DFT results

1. wurtzite AlN [P63mc], Tc on Al's site, charge +2, spin 1, about C3v symmetry, nucleus: Al with 4 N at 1.87 to 1.96 Å, 3.19 Å from the atom with the most spin, mean of 3 alike: PBEsol on HSE06 geometries (remark: the isotropic part lacks core polarization) isotropic hyperfine parameter a for ²⁷Al 6.87 MHz, b(²⁷Al) = (A∥ − A_iso)/2 1.45 MHz
2. corundum (Al2O3), Ta_Al, charge 0, spin 1, about C3 symmetry, nucleus: Al with 6 O at 1.84 to 2.00 Å, 3.5 Å from the atom with the most spin, mean of 3 alike: DFT-HSE06 (remark: the isotropic part lacks core polarization) isotropic hyperfine parameter a for ²⁷Al 9.64 MHz, b(²⁷Al) = (A∥ − A_iso)/2 0.78 MHz